Calculated properties

* monoclinic AlCuMo2S8 in P2: PBE volume 17.7 Å³/atom
* NbTi3O8 in C222: PBE volume 12.1 Å³/atom